Formula	Space group	Case	Functional	Remark	Calculated energy band gap [eV]	experiment
Pb2ZnO2Cl2	C2/m, monoclinic	-	TASK	-	3.9	-
SrAuP(11-20) surface	P-6m2, hexagonal	4.3 Å thick film	HSE06 hybrid DFT	-	1.1	-
AgCuNiSn	Ama2, orthorhombic	-	vdW-DF-cx	-	0.0	-
Cs2MgBr4	I4/mmm	-	HSE06 hybrid DFT	-	4.9	-
CaCoB	P4/nmm, tetragonal	-	DFT-LDA	-	0.0	-
CaAg2SiS4	I222	-	HSE06 hybrid DFT	-	1.5	-
DyCuAl(10-10) surface	P-62m, hexagonal	6.0 Å thick film	DFT (PBEsol)	doubtful	0.0	-
Mo2ReS5Te	Cm	-	r2SCAN+D3(BJ)-ATM+SOC	-	0.0	-
tin dioxide (SnO2)	Pnma, orthorhombic	-	HSE06 hybrid DFT	-	3.3	SnO2 (rutile, P42/mnm): band gap 3.7 eV
Fe3Al4	C2/m, monoclinic	-	HSE03	-	0.0	-
dititanium carbide (Ti2C)	-	(100) film, roughly 10 angstroms thick	rMS-RPBEl	-	0.0	-
Hf2AsP	R3m	(11-20) surface, 5.5 Å film	r2SCAN meta-GGA	-	0.0	-